formula, space group, case, theory, remark, result
wurtzite GaN with Y on 8.33% of the cation sites, -, "(0001) film at -3% biaxial strain, one quasi-random Ga44Y4N48 cell", DFT (PBEsol), not checked against measurements, a 3.139 Å; lattice constant c 5.324 Å
gaseous Zr(OtBu)4, -, name: tetrakis(tert-butoxo)zirconium, ωB97M-V without VV10//ωB97X-D3(BJ), not checked against measurements, mean static electronic polarisability 38.5 Å^3
alpha-cristobalite SiO2 (101) surface carrying 4.9 × 10¹⁴ single silanols/cm², -, "band of the Si-O stretch of OH bonded to Si (mixed with the motion of the slab's own bonds; bend of OH bonded to Si; the higher in wavenumber of 2 such; one mode per cell), 1.6 nm² supercell", HSE06-D3(BJ), such values missed their lab check in r2SCAN+rVV10, harmonic vibrational frequency 961 cm^-1
hydroxylated (-111) face of monoclinic-phase HfO2 bearing 2.3 terminal and 2.3 bridging OH groups per square nanometer, -, "reacted SiH3Cl (split into SiH3 (on Hf and O) and Cl (on Hf)), adsorption density 0.76 nm⁻²", r²SCAN on r²SCAN+rVV10 geometries, other products may be lower, vacuum-level shift upon adsorption (vs. the adsorbate-free surface) 0.52 eV
"Ca–As pair (neutral atoms, isolated)", -, "b = 0 trajectory on the lowest electronic state found, as a function of relative translational energy", scalar-relativistic CCSD(T), not checked against measurements, distance of closest approach at 1000 eV 0.531 Å; distance of closest approach at 3000 eV 0.3623 Å
Ti(0001) with 0.8 I per nm² on its terrace, -, "etch step *TiI2 + *I → TiI3(g) (the Ti is an adatom, and takes I from the terrace), 1.19 nm² cell", r²SCAN+rVV10, r2SCAN+rVV10's magnetism here may be an artefact; the open-shell product is less sure, zero-point correction to the reaction energy to the separated products -0.02 eV
"freestanding Hf0.5Zr0.5O2 membrane with (101) faces and 4 cation layers, derived from the tetragonal P42/nmc polymorph", -, "indexed with a = 3.6 Å, b = 3.6 Å, c = 5.2 Å, alternating Hf/Zr layers, no adsorbates", HSE06 on r²SCAN+rVV10 geometries, not checked against measurements; the k-mesh can miss a band edge, "electron affinity (E_vac − bulk EC), higher-E_vac face 2.37 eV; electron affinity from the bulk CBM at the surface with the lower vacuum level 2.37 eV"
"Ge–As pair (neutral atoms, isolated)", -, "b = 0 trajectory on the lowest electronic state found, as a function of relative translational energy", scalar-relativistic Hartree-Fock, not checked against measurements, distance of closest approach at 1000 eV 0.589 Å; distance of closest approach at 3000 eV 0.4097 Å
"ZnMe2 adsorbed on Si0.5Ge0.5(100)-(2×1), with one H on each dimer atom", -, "coverage 0.82 per nm², reacted: split into ZnCH3 (on Ge) and CH3 (on Si), 1 Zn-C bond opened", r²SCAN+rVV10, not checked against measurements; one random arrangement of the alloy; other products may be lower, "adsorption energy with surface reaction, referenced to the gas-phase molecule (exothermic negative) -0.78 eV"
alpha-tin monoxide, "P4/nmm, No. 129", "point defect Va_O, charge +2, atom: O with 4 Sn at 2.16 to 2.42 Å, 2.5 Å from the defect", HSE06 ΔSCF on r²SCAN geometries, such values missed their lab check, O 1s core-level shift relative to the perfect crystal 0.39 eV
bare C54-TiSi2(001), -, "O atom (bonded to C, and to Si and Ti of the surface) of intact adsorbed acetic acid, coverage 0.64 per nm²", PBEsol ΔSCF on r²SCAN+rVV10 geometries, "its lab check passed, but had no case like this; the thin slab distorts; the surface is metastable, as it has a lower form", Fermi-referenced O 1s XPS binding energy calibrated to a single measured peak 532.18 eV
GaN (gallium nitride), -, "point defect Li_Ga, charge +1, spin 3/2, about Cs symmetry, nucleus: Ga with 4 N at 1.93 to 1.96 Å, 1.96 Å from the atom with the most spin, mean of 2 alike", DD-PBE0 on HSE06 geometries, "a lower, rearranged state exists; the ground state is unsure", e²qQ/h for ⁶⁹Ga 13.4 MHz; Voronoi spin population of the atom -0.005 electrons
an O vacancy with added 2 H near the interface of amorphous Al2O3 on β-Ga2O3(-201), -, 1.1 Å into the β-Ga2O3 from interface 1, hybrid DFT (HSE06), one site in one model; the passivant doesn't stay bonded at the defect; includes a wider rearrangement of the stack; this method missed its lab check, Fermi-level position of the +4/+2 charge-state crossover above the β-Ga2O3 VBM 2.56 eV
Ge, Fd-3m, "P on Ge's site at the 90° Shockley partial, Burgers vector 1/6⟨112⟩, line along ⟨110⟩, glide plane (111), core structure: glide set, with the double-period reconstruction, one defect per 16.1 Å of line", DFT (r2SCAN), this method missed its lab check in Si, "defect–dislocation binding energy at EF = EV + 0.02 eV, positive for attraction 0.38 eV; defect–dislocation binding energy at EF = EV + 0.24 eV, positive for attraction 0.38 eV"
*CH2NH → *CHNH + *H on the Co/Si-terminated CoSi(100) facet, -, -, rev-vdW-DF2, -, "dTS(C-H), breaking bond 1.69 Å; magnitude of the TS imaginary frequency with the slab atoms held fixed 476 cm^-1; net Bader charge of the adsorbate at the transition state -0.68 e; zero-point energy correction to the forward activation energy -0.16 eV"
layer of I adatoms on the Si-terminated (110) surface of Mo3Si, -, 1.35 nm² surface supercell, optB88-vdW//rev-vdW-DF2, not checked against measurements, "ΔEf per adsorbate at 7.4 nm^-2 vs. I2(g), mean -1.28 eV"
"H_i defect in amorphous In-Ga-Zn oxide, cation ratio In:Ga:Zn = 4:1:1", -, "simulation cell of 174 atoms, sample ID 6, Fermi level at the conduction band bottom, energies vs. ½H2", DD-PBE0, a learned potential made the glass; not checked against measurements, "E_form (q = +1, most stable site) -1.53 eV; formation energy E_f at the most favorable site for charge -1, with the -1 state restricted to the hydride 0.49 eV"
solid C3H6Cl6Si3 (SMILES Cl[Si]1(Cl)C[Si](Cl)(Cl)C[Si](Cl)(Cl)C1), -, "P-1 phase, molecular solid, 2 formula units in each primitive cell", rev-vdW-DF2, -, density 1.857 g cm⁻³; lowest optical phonon frequency at q = 0 38 cm^-1
elementary step WOBr* + * → WBr* + O* on W(110), -, -, rev-vdW-DF2, further bonds break past the saddle, "dTS(W-O), breaking bond 2.73 Å; magnitude of the TS imaginary frequency with the slab atoms held fixed 34 cm^-1; net Bader charge of the adsorbate at the transition state -1.43 e; zero-point energy correction to the forward activation energy -0.02 eV"
3-atom rhodium nucleus on the clean MgO(100) surface, -, no chemical reaction with the support, rev-vdW-DF2, the same calculation in r2SCAN+rVV10 missed its lab check, energy of the heaped or upright form less the flat-lying form -0.52 eV
beta-silicon nitride, "P63/m, No. 176", "point defect Pt_Si, charge state -1, total spin 1/2, approximate point group C1", hybrid DFT (HSE06), -, total spin-up minus spin-down population of the N atoms 0.40 electrons; total spin-up minus spin-down population of the Pt atoms 0.54 electrons; total spin-up minus spin-down population of the Si atoms 0.05 electrons
CH3F adsorbed on the Si-terminated TaSi2(10-12) surface, -, -, r²SCAN+rVV10//rev-vdW-DF2, the same calculation in rev-vdW-DF2 missed its lab check on binding energies, Gibbs adsorption energy within the harmonic approximation at 200 °C and 10 Pa 0.72 eV; Gibbs adsorption energy within the harmonic approximation at 300 °C and 10 Pa 0.91 eV; Gibbs adsorption energy within the harmonic approximation at 400 °C and 10 Pa 1.09 eV
amorphous In-Ga-Zn oxide (In:Ga:Zn = 1:1:4), -, "84 O atoms, defect-free, quenched sample 1", DFT (r2SCAN), not checked against measurements; a learned potential made the glass, "mean initial-state O 1s BE shift from the all-site mean for the 5 sites with 1 In, 1 Ga and 2 Zn nearest neighbours 0.06 eV; initial-state ΔBE(O 1s), avg. of the 3 atoms bonded to 1 In + 2 Zn vs. avg. of all O -0.56 eV; initial-state ΔBE(O 1s), avg. of the 16 atoms bonded to 1 In + 3 Zn vs. avg. of all O -0.07 eV; mean initial-state ΔEB(O 1s) for the 11 sites with O–Zn coordination number 4 (zero at the mean of all O sites) 0.12 eV"
reaction Ru(PhEt)(chd)* → Ru(cyclo[C(CHCH3)CHCHCHCHCH])(chd)* + H* on Ru(0001) precovered with 0.6 PhEt per nm², -, "1.59 nm² cell, PhEt: ethylbenzene, chd: 1,3-cyclohexadiene", RPBE//rev-vdW-DF2, -, "change in apparent activation energy relative to the clean surface, both measured from the gas phase 0.43 eV"
CH3CHC/Ir(111), -, -, RPBE//rev-vdW-DF2, the same calculation in rev-vdW-DF2 missed its lab check, energy of formation from CH4(g) and H2(g) 2.80 eV
amorphous In-Zn oxide (In:Zn = 1:1), -, "O atom (bonded to 2 In and 2 Zn; 3.70 Å from the defect) at interstitial H (charge +1; as a hydroxyl; nearest metals Zn at 2.4 Å, In at 2.5 Å, Zn at 2.6 Å, In at 2.7 Å and Zn at 2.7 Å)", LAK on r²SCAN geometries, such values missed their lab check; a learned potential made the glass; includes a lasting rearrangement of the glass, ¹⁷O quadrupole coupling constant (C_Q) -1.50 MHz
"clean, 2×1-reconstructed (001) face of silicon", -, "band of the rock of GeH3 bonded to Ge (2 modes per cell) at the reacting site after the step GeH4(g) → GeH3* + H* (at neighbouring atoms of two dimers in one row (bare Ge and bare Ge)), 2.4 nm² supercell", r²SCAN+rVV10, the product may have lower forms, lowest harmonic frequency in the band 456 cm^-1; harmonic frequency ω of the band's highest-frequency mode 463 cm^-1
S substituting for Co at the coincidence interface of Si-terminated CoSi2(111) with N-terminated WC-type TaN(0001), -, "most stable site, one solute atom per 0.86 nm², matched at 7:12 surface cells, rotated by 10.9°, TaN strained by -2.2% and -2.2%", DFT (r2SCAN), "an idealized interface, with no sites tried inside the TaN; a lower structure may exist; the clean interface may be only metastable", shortest S–Si interatomic distance involving the solute 2.31 Å; shortest S–N interatomic distance involving the solute 2.74 Å; Q_Bader(S solute) -1.41 e; V_Vor(S solute) 14.0 Å^3
Cu (copper), "Fm-3m, No. 225", "C_i-H_i defect pair, supercell of 108 sites, d(C–H) = 2.73 Å, 2 host neighbors in common, CN(C–Cu) = 6, CN(H–Cu) = 6", PBEsol on rescaled r²SCAN geometries, not checked against measurements, binding energy (positive for attraction) -0.056 eV
rutile tin dioxide, "P42/mnm, No. 136", "point defect Va_Sn, charge -1, spin 1/2, about C1 symmetry, nucleus: Sn with 6 O at 2.01 to 2.39 Å, 2.39 Å from the atom with the most spin", DD-PBE0 on HSE06 geometries, the state is in doubt; the isotropic part lacks core polarization, isotropic ¹¹⁹Sn hyperfine coupling constant A_iso 112 MHz; anisotropic ¹¹⁹Sn hyperfine coupling constant b (A∥ = a + 2b) 1.44 MHz
clean Mo(110), -, "reaction MoOF4 → MoOF3* + F* at a full inhibitor layer of aniline (bound by aniline → C6H6N* + ½ H2; 2.6 per nm²), less one molecule per cell,, 1.54 nm² surface unit cell", optB88-vdW//r²SCAN+rVV10, "not checked against measurements; from a constrained structure, not a true saddle", energy of the transition state with respect to the separated reactants -4.57 eV
bare TiN(100), -, "reaction [C2H6N]* + RuCp2 → C5H5* + [C2H6N]Ru(C5H5) (RuCp2 = bis(cyclopentadienyl)ruthenium) at a full inhibitor layer of bis(dimethylamino)dimethylsilane (bound by SiMe2(NMe2)2 → SiC4H12N* + C2H6N*; 1.1 per nm²), less one molecule per cell,, 1.78 nm² cell, gas at 10 Pa", transition-state theory on optB88-vdW//r²SCAN+rVV10, "not checked against measurements; from a constrained structure, not a true saddle; with estimated vibrations", log10[k(250 °C)/s⁻¹] for the adsorbed precursor state reacting -26.9